Computed values

| formula | system | theory | remark | result |
|---|---|---|---|---|
| bare cubic TaN(100), distorted | reaction Ru(acac)3 → Ru(acac)2* + acac* (Ru(acac)3 = tris(acetylacetonato)ruthenium), 1.54 nm² periodic slab model | r2SCAN+rVV10 | this method missed its lab check on barriers; a structure isn't fully relaxed; from a constrained structure, not a true saddle; the ideal slab's distortion is peculiar to this cell | TS energy relative to separated reactants -6.32 eV |
| bare ruthenium(0001) | reaction C7H18NSi* + H2O → SiMe3(NEt2) + OH* at a full inhibitor layer of (diethylamino)trimethylsilane (bound by SiMe3(NEt2) → SiC7H18N* + ½ H2; 1.9 per nm²), 1.57 nm² periodic slab model | r2SCAN+rVV10 | this method missed its lab check on layers' densities and losses | TS energy relative to separated reactants 0.52 eV; E(adsorbed products) − E(separated reactants) -0.51 eV |
| bare tungsten(110) | reaction Si(OH)(OtBu)3 → Si(OH)(OtBu)2* + OtBu* (Si(OH)(OtBu)3 = tris(tert-butoxy)(hydroxy)silane) at a full inhibitor layer of aniline (bound by aniline → C6H6N* + ½ H2; 2.7 per nm²), 1.48 nm² periodic slab model | r2SCAN+rVV10 | not checked against measurements; from a constrained structure, not a true saddle | TS energy relative to separated reactants 5.28 eV; activation barrier relative to the adsorbed state 6.41 eV; change in transition-state energy due to the inhibitor (inhibited − uninhibited, most favorable site on each) 7.15 eV |
| bare Cu(111) | reaction Ru(tmm)(CO)3 → Ru(tmm)(CO)2* + CO* (Ru(tmm)(CO)3 = tricarbonyl(trimethylenemethane)ruthenium) at a full inhibitor layer of (dimethylamino)dimethyl(octyl)silane (bound by SiMe2(nOct)(NMe2) → SiC12H28N* + ½ H2; 1.3 per nm²), less one molecule per cell,, 1.48 nm² cell | rev-vdW-DF2//r2SCAN+rVV10 | not checked against measurements | TS energy relative to separated reactants -0.17 eV; activation barrier relative to the adsorbed state 0.46 eV; change in transition-state energy due to the inhibitor (inhibited − uninhibited, most favorable site on each) -0.12 eV; E(adsorbed products) − E(separated reactants) -1.07 eV |
| bare cobalt(0001) | reaction Ru(acac)2(CO)2 → Ru(acac)(CO)2* + acac* (Ru(acac)2(CO)2 = bis(acetylacetonato)dicarbonylruthenium), 1.47 nm² periodic slab model | rev-vdW-DF2//r2SCAN+rVV10 | r2SCAN+rVV10 missed its lab check on barriers; a higher saddle may lie on the way | TS energy relative to separated reactants -0.95 eV |
| clean TiN(100) surface | reaction InMe3 → C3H8In* + H* (by C-H scission, on the surface's metal atoms; InMe3 = trimethylindium) at a full inhibitor layer of butanethiol (bound by BuSH → C4H9S* + ½ H2; 5.6 per nm²), less one molecule per cell,, 1.78 nm² periodic slab model | optB88-vdW//r2SCAN+rVV10 | not checked against measurements; from a constrained structure, not a true saddle; the reference layer relaxed to a lower form | TS energy relative to separated reactants 2.13 eV; change in transition-state energy due to the inhibitor (inhibited − uninhibited, most favorable site on each) 1.59 eV |
| adsorbate-free amorphous HfO2 | reaction [C6H5N]H* + Ru(EtCp)2 → [C6H5N]Ru(EtCp)* + EtCpH (Ru(EtCp)2 = bis(ethylcyclopentadienyl)ruthenium) at a full inhibitor layer of aniline (bound by aniline → C6H6N* + H*; 1.7 per nm²), 1.19 nm² periodic slab model | r2SCAN+rVV10 | not checked against measurements; one patch of a glass that a learned potential made | TS energy relative to separated reactants 2.32 eV; E(adsorbed products) − E(separated reactants) 1.44 eV; overall reaction energy, separated reactants to separated products 2.12 eV |
| amorphous Si3N4 with 4.3 NH2 and 4.3 NH per nm², carrying the product of RuCpEt(CO)2 → RuC9H10O2* (with new covalent bonds) | reaction Ru(C5H5)Et(CO)2* + H2 → RuH(C5H5)(CO)2* + C2H6, 1.16 nm² periodic slab model | ωB97M-V//r2SCAN+rVV10 | not checked against measurements; a higher saddle may lie on the way; an approximate top, which may be no true saddle; its edge-sharing tetrahedra may be unusually reactive; one patch of a glass that a learned potential made; the reference surface relaxed to a lower form; the slab has a lower form | TS energy relative to separated reactants 1.95 eV |
| wurtzite-structure (B4) CoO(0001) with 5.7 bridging OH per nm², standing in for the native oxide of cobalt | reaction O-H* + Ru(tmm)(CO)3 → O-Ru(CO)3(tmm·H)* (Ru(tmm)(CO)3 = tricarbonyl(trimethylenemethane)ruthenium) at a full inhibitor layer of butylphosphonic acid (bound by BuPO3H2 → PC4H10O3* + H*; 2.8 per nm²), 1.40 nm² periodic slab model | optB88-vdW//r2SCAN+rVV10 | not checked against measurements; a higher saddle may lie on the way; a surface atom is drawn up, over an unknown barrier; an unconfirmed saddle; other bonds change too; the true top may be higher; this method nearly closes the oxide's gap | TS energy relative to separated reactants -0.15 eV; activation barrier relative to the adsorbed state 0.71 eV; change in transition-state energy due to the inhibitor (inhibited − uninhibited, most favorable site on each) -0.31 eV |
| a-SiO2 (4.1 OH/nm²) | reaction O-[C3H9Si]* + Ni(dmap)2 → O-Ni(dmap)* + [C3H9Si]dmap (Ni(dmap)2 = bis(1-dimethylamino-2-propoxo)nickel) at a full inhibitor layer of (dimethylamino)trimethylsilane (bound by SiMe3(NMe2) + H* → SiC3H9* + C2H7N; 2.8 per nm²), 1.45 nm² periodic slab model | rev-vdW-DF2//r2SCAN+rVV10 | not checked against measurements; a higher saddle may lie on the way; one patch of a glass that a learned potential made; the slab has a lower form | TS energy relative to separated reactants 2.38 eV |
| amorphous WO3 with an OH density of 4.1 nm⁻², as a model of native W oxide | reaction O-[C5H13O2Si]* + HfCl4 → O-HfCl3* + [C5H13O2Si]Cl at a full inhibitor layer of trimethoxy(propyl)silane (bound by Si(nPr)(OMe)3 + H* → SiC5H13O2* + CH4O; 2.0 per nm²), less one molecule per cell,, 1.46 nm² periodic slab model | r2SCAN+rVV10 | not checked against measurements; a higher saddle may lie on the way; an unconfirmed saddle; one patch of a glass that a learned potential made | TS energy relative to separated reactants 0.91 eV; activation barrier relative to the adsorbed state 2.51 eV |
| hydroxylated rutile SnO2 (110) slab with 4.7 terminal OH/nm² and 4.7 bridging OH/nm² | reaction O-H* + Ru(tmm)(CO)3 → O-Ru(CO)3(tmm·H)* (Ru(tmm)(CO)3 = tricarbonyl(trimethylenemethane)ruthenium) at a full inhibitor layer of (dimethylamino)trimethylsilane (bound by SiMe3(NMe2) + H* → SiC3H9* + C2H7N; 2.3 per nm²), 1.29 nm² periodic slab model | optB88-vdW//r2SCAN+rVV10 | not checked against measurements; from a constrained structure, not a true saddle; other bonds change too; sensitive to the slab's thickness | TS energy relative to separated reactants 3.04 eV; activation barrier relative to the adsorbed state 3.55 eV; change in transition-state energy due to the inhibitor (inhibited − uninhibited, most favorable site on each) 2.52 eV |
| a-Al2O3 (7.2 OH/nm²) | reaction O-[C5H10F3Si]* + MoO2Cl2 → O-MoO2Cl* + [C5H10F3Si]Cl at a full inhibitor layer of (dimethylamino)dimethyl(3,3,3-trifluoropropyl)silane (bound by SiMe2(C2H4CF3)(NMe2) + H* → SiC5H10F3* + C2H7N; 1.8 per nm²), less one molecule per cell,, 1.11 nm² periodic slab model | ωB97M-V//r2SCAN+rVV10 | not checked against measurements; one patch of a glass that a learned potential made; the slab has a lower form | TS energy relative to separated reactants 0.15 eV; activation barrier relative to the adsorbed state 1.60 eV; E(adsorbed products) − E(separated reactants) -1.00 eV; overall reaction energy, separated reactants to separated products -0.35 eV |
| Mo(110), with half a layer of O in threefold hollows (2×1) | reaction MoCl5 → MoCl4* + Cl* at a full inhibitor layer of butanethiol (bound by BuSH → C4H9S* + ½ H2; 5.0 per nm²), less one molecule per cell,, 1.82 nm² cell | rev-vdW-DF2//r2SCAN+rVV10 | not checked against measurements; an unconfirmed saddle; the reference layer relaxed to a lower form | TS energy relative to separated reactants -1.02 eV |
| clean NiSi(010) facet (space group No. 62 in the Pnma setting, shortest lattice vector b) | reaction [C6H5N]H* + Hf(NMe2)4 → [C6H5N]Hf(NMe2)3* + HNMe2 (Hf(NMe2)4 = tetrakis(dimethylamido)hafnium) at a full inhibitor layer of aniline (bound by aniline → C6H6N* + H*; 2.7 per nm²), less one molecule per cell,, 1.13 nm² periodic slab model | r2SCAN+rVV10 | not checked against measurements; the slab has a lower form | TS energy relative to separated reactants -0.60 eV; activation barrier relative to the adsorbed state 0.56 eV; E(adsorbed products) − E(separated reactants) -1.53 eV; overall reaction energy, separated reactants to separated products -1.77 eV |
| unpassivated (111)-oriented CoSi2 with a terminal Si-Co-Si trilayer | reaction [C5H14NSi]* + Ru(tmm)(CO)3 → [C5H14NSi]Ru(tmm)(CO)2* + CO (Ru(tmm)(CO)3 = tricarbonyl(trimethylenemethane)ruthenium) at a full inhibitor layer of (dimethylamino)trimethylsilane (bound by SiMe3(NMe2) → SiC5H14N* + H*; 2.7 per nm²), less one molecule per cell,, 1.10 nm² periodic slab model | r2SCAN+rVV10 | not checked against measurements; from a constrained structure, not a true saddle | TS energy relative to separated reactants 2.22 eV; activation barrier relative to the adsorbed state 2.92 eV |
| bare rhodium(111) | reaction HfCl4 → HfCl3* + Cl* at a full inhibitor layer of butanethiol (bound by BuSH → C4H9S* + ½ H2; 7.0 per nm²), 0.99 nm² periodic slab model | r2SCAN+rVV10 | not checked against measurements; a surface atom is drawn up, over an unknown barrier; r2SCAN+rVV10's magnetism here may be an artefact; the top may be a constrained point on the way into the layer | TS energy relative to separated reactants 5.31 eV; change in transition-state energy due to the inhibitor (inhibited − uninhibited, most favorable site on each) 7.78 eV |
| hydroxylated monoclinic ZrO2(-111), with 4.5 bridging OH per nm² | reaction O-H* + Zr(NMe2)4 → O-Zr(NMe2)3* + HNMe2 (Zr(NMe2)4 = tetrakis(dimethylamido)zirconium) at a full inhibitor layer of aniline (bound by aniline + OH* → C6H6N* + H2O; 2.3 per nm²), less one molecule per cell,, 1.33 nm² cell | r2SCAN+rVV10 | not checked against measurements; other bonds change too | TS energy relative to separated reactants -2.12 eV; activation barrier relative to the adsorbed state 0.02 eV; change in transition-state energy due to the inhibitor (inhibited − uninhibited, most favorable site on each) 0.46 eV; E(adsorbed products) − E(separated reactants) -2.27 eV; overall reaction energy, separated reactants to separated products -2.34 eV |